Calculated properties

tetragonal Nb8Ni(100) slab [I4/mmm, tetragonal], film thickness 19.1 Å; r2SCAN; surface energy γ 2.6 J/m²